Simulation summary

Na2SrSbH [P4/mmm] was studied in PET-MAD-S 1.6 (machine-learned potential), where its Voigt–Reuss–Hill shear modulus equals 26.68 GPa, its E_VRH equals 61.69 GPa, its elastic stiffness coefficient c11 equals 75.81 GPa, its elastic stiffness coefficient c12 equals 12.64 GPa, its elastic stiffness coefficient c13 equals 10.39 GPa and its elastic stiffness coefficient c33 equals 54.32 GPa. YbNi₄Zn [F-43m] was studied in GGA-PBEsol, where its Voigt–Reuss–Hill shear modulus equals 66.37 GPa, its E_VRH equals 173.8 GPa, its elastic stiffness coefficient c11 equals 225.7 GPa, its elastic stiffness coefficient c12 equals 115.1 GPa, its elastic stiffness coefficient c44 equals 74.97 GPa and its largest local spin magnetic moment μ_spin equals 0.202 μB. KRbAl₂Te₄ [P2/m] was studied in PET-OMAD-S (machine-learned potential), where its Voigt–Reuss–Hill shear modulus equals 3.83 GPa, its E_VRH equals 10.33 GPa, its ν_H equals 0.348, its longitudinal sound velocity v_l (polycrystalline) equals 2.025 km/s, its transverse elastic wave velocity in the polycrystal equals 0.977 km/s and its Θ_D (elastic) equals 99.37 K. AgTaWMo [Pmmm] was studied in PET-MAD-S 1.6 (machine-learned potential), where its Voigt–Reuss–Hill shear modulus equals 84.80 GPa, its E_VRH equals 225.1 GPa, its ν_H equals 0.327, its longitudinal sound velocity v_l (polycrystalline) equals 4.791 km/s, its transverse elastic wave velocity in the polycrystal equals 2.429 km/s and its Θ_D (elastic) equals 318.9 K. CoAl2 [Fm-3m] was studied in SevenNet-l3i5 (machine-learned potential), where its Voigt–Reuss–Hill shear modulus equals 30.53 GPa, its E_VRH equals 83.46 GPa, its elastic stiffness coefficient c11 equals 143.4 GPa, its elastic stiffness coefficient c12 equals 84.90 GPa, its elastic stiffness coefficient c44 equals 31.40 GPa and its ν_H equals 0.367. CdHg₂TeSSe [P2₁] was studied in GGA-PBEsol, where its Voigt–Reuss–Hill shear modulus equals 14.28 GPa, its E_VRH equals 39.11 GPa, its highest zone-center phonon frequency of the computed cell equals 264.8 1/cm, its energy relative to the composition-weighted average of CdHg₂S₂Se and CdHg₂Te₂Se in their Cmc21 forms equals 5.605 meV per atom, its ν_H equals 0.370 and its longitudinal sound velocity v_l (polycrystalline) equals 3.109 km/s. Y6Zn3AlGa2 [Immm] was studied in SevenNet-l3i5 (machine-learned potential), where its Voigt–Reuss–Hill shear modulus equals 21.05 GPa, its E_VRH equals 56.90 GPa, its highest zone-center phonon frequency of the computed cell equals 218.2 1/cm, its energy relative to the composition-weighted average of Y₂ZnAl and Y₂ZnGa in their Fm-3m forms equals 1.235 meV per atom, its ν_H equals 0.352 and its longitudinal sound velocity v_l (polycrystalline) equals 4.142 km/s. Mg₃Hf₂ZrIr₃Al₃ [Imm2] was studied in GGA-PBEsol, where its Voigt–Reuss–Hill shear modulus equals 66.34 GPa, its E_VRH equals 173.9 GPa, its highest zone-center phonon frequency of the computed cell equals 366.4 1/cm, its energy relative to the composition-weighted average of MgZrIrAl and MgHfIrAl in their F-43m forms equals -0.174 meV per atom, its ν_H equals 0.311 and its longitudinal sound velocity v_l (polycrystalline) equals 4.901 km/s. CaAgGaTe₃ [Cm] was studied in PET-MAD-S 1.6 (machine-learned potential) (remark: doubtful: the cell is unstable against strain in DFT), where its Voigt–Reuss–Hill shear modulus equals 5.04 GPa, its E_VRH equals 14.44 GPa, its ν_H equals 0.432, its longitudinal sound velocity v_l (polycrystalline) equals 2.974 km/s, its transverse elastic wave velocity in the polycrystal equals 1.026 km/s and its Θ_D (elastic) equals 106.5 K. TaZnGaGe [I-4m2] was studied in MACE-MPA-0 (machine-learned potential), where its Voigt–Reuss–Hill shear modulus equals 68.55 GPa, its E_VRH equals 173.6 GPa, its elastic stiffness coefficient c11 equals 246.9 GPa, its elastic stiffness coefficient c12 equals 169.1 GPa, its elastic stiffness coefficient c13 equals 47.53 GPa and its elastic stiffness coefficient c33 equals 166.4 GPa. Within SevenNet-l3i5 (machine-learned potential), CoPt₂Ni₂ [I4mm] is found to have a Voigt–Reuss–Hill shear modulus of 73.29 GPa, an E_VRH of 197.6 GPa, an elastic stiffness coefficient c11 of 328.6 GPa, an elastic stiffness coefficient c12 of 130.9 GPa, an elastic stiffness coefficient c13 of 195.9 GPa and an elastic stiffness coefficient c33 of 249.5 GPa. Within PET-OMAD-S (machine-learned potential), Hf3VN4 [Pmm2] is found to have a Voigt–Reuss–Hill shear modulus of 139.2 GPa, an E_VRH of 355.0 GPa, a ν_H of 0.275, a longitudinal sound velocity v_l (polycrystalline) of 5.988 km/s, a transverse elastic wave velocity in the polycrystal of 3.337 km/s and a Θ_D (elastic) of 502.6 K. Within PET-OMat-S (machine-learned potential), SrMg2PtZn [I4mm] is found to have a Voigt–Reuss–Hill shear modulus of 19.75 GPa, an E_VRH of 51.84 GPa, an elastic stiffness coefficient c11 of 61.67 GPa, an elastic stiffness coefficient c12 of 35.19 GPa, an elastic stiffness coefficient c13 of 37.33 GPa and an elastic stiffness coefficient c33 of 74.04 GPa. CaPb₃F₈ [Pm-3m] was studied in GGA-PBEsol, where its Voigt–Reuss–Hill shear modulus equals 27.35 GPa, its E_VRH equals 73.54 GPa, its highest zone-center phonon frequency of the computed cell equals 346.1 1/cm, its energy relative to the composition-weighted average of CaF₂ and PbF₂ in their Fm-3m forms equals 11.78 meV per atom, its ν_H equals 0.344 and its longitudinal sound velocity v_l (polycrystalline) equals 4.058 km/s. Within SevenNet-l3i5 (machine-learned potential), LiGdPtGe₂ [I-4m2] is found to have a Voigt–Reuss–Hill shear modulus of 31.42 GPa, an E_VRH of 84.87 GPa, an elastic stiffness coefficient c11 of 124.6 GPa, an elastic stiffness coefficient c12 of 68.19 GPa, an elastic stiffness coefficient c13 of 83.32 GPa and an elastic stiffness coefficient c33 of 138.1 GPa. Within GGA-PBEsol, CaAuAs [P6₃mc] is found to have a Voigt–Reuss–Hill shear modulus of 33.16 GPa, an E_VRH of 84.88 GPa, an elastic stiffness coefficient c11 of 160.7 GPa, an elastic stiffness coefficient c12 of 88.20 GPa, an elastic stiffness coefficient c13 of 28.50 GPa and an elastic stiffness coefficient c33 of 62.53 GPa. LiHg₂TlS₄ [I-42m] was studied in optB88-vdW, where its Voigt–Reuss–Hill shear modulus equals 12.46 GPa, its E_VRH equals 33.95 GPa, its elastic stiffness coefficient c11 equals 47.88 GPa, its elastic stiffness coefficient c12 equals 36.77 GPa, its elastic stiffness coefficient c13 equals 36.94 GPa and its elastic stiffness coefficient c33 equals 52.71 GPa. Within MACE-MPA-0 (machine-learned potential), TaZrCN [P6₃mc] is found to have a Voigt–Reuss–Hill shear modulus of 123.4 GPa, an E_VRH of 322.4 GPa, an elastic stiffness coefficient c11 of 471.9 GPa, an elastic stiffness coefficient c12 of 159.2 GPa, an elastic stiffness coefficient c13 of 185.9 GPa and an elastic stiffness coefficient c33 of 492.4 GPa. Within PET-OMat-S (machine-learned potential), NbV₃Se₁₀ [P1] is found to have a Voigt–Reuss–Hill shear modulus of 24.40 GPa, an E_VRH of 63.64 GPa, a highest zone-center phonon frequency of the computed cell of 275.7 1/cm, an energy relative to the composition-weighted average of Nb₂Se₅ and V₂Se₅ in their C2/c forms of 11.95 meV per atom, a ν_H of 0.304 and a longitudinal sound velocity v_l (polycrystalline) of 3.965 km/s. Within SevenNet-0 (machine-learned potential), Ba2GaO4 [I4/mmm] is found to have a Voigt–Reuss–Hill shear modulus of 36.23 GPa, an E_VRH of 95.97 GPa, an elastic stiffness coefficient c11 of 134.5 GPa, an elastic stiffness coefficient c12 of 67.50 GPa, an elastic stiffness coefficient c13 of 70.41 GPa and an elastic stiffness coefficient c33 of 134.7 GPa. MgZn₄Se₃Te₂ [R3m] was studied in PET-MAD-S 1.6 (machine-learned potential), where its Voigt–Reuss–Hill shear modulus equals 23.49 GPa, its E_VRH equals 60.95 GPa, its elastic stiffness coefficient c11 equals 86.66 GPa, its elastic stiffness coefficient c12 equals 32.16 GPa, its elastic stiffness coefficient c13 equals 28.44 GPa and its elastic stiffness coefficient c33 equals 100.4 GPa. Nb2TaV3 [R-3m] was studied in SevenNet-0 (machine-learned potential), where its Voigt–Reuss–Hill shear modulus equals 39.65 GPa, its E_VRH equals 111.3 GPa, its highest zone-center phonon frequency of the computed cell equals 210.0 1/cm, its energy relative to the composition-weighted average of NbV₂ and NbTa₂ in their Fd-3m forms equals 28.82 meV per atom, its ν_H equals 0.404 and its longitudinal sound velocity v_l (polycrystalline) equals 5.259 km/s. NaPbSb [F-43m] was studied in MACE-MPA-0 (machine-learned potential), where its Voigt–Reuss–Hill shear modulus equals 2.51 GPa, its E_VRH equals 7.31 GPa, its elastic stiffness coefficient c11 equals 35.93 GPa, its elastic stiffness coefficient c12 equals 22.76 GPa, its elastic stiffness coefficient c44 equals 1.14 GPa and its ν_H equals 0.455. CsRbTe [F-43m] was studied in PET-OMAD-S (machine-learned potential), where its Voigt–Reuss–Hill shear modulus equals 4.58 GPa, its E_VRH equals 12.14 GPa, its energy difference ΔE with respect to the P4/nmm phase equals 5.29 meV per atom, its ν_H equals 0.325, its longitudinal sound velocity v_l (polycrystalline) equals 2.221 km/s and its transverse elastic wave velocity in the polycrystal equals 1.131 km/s.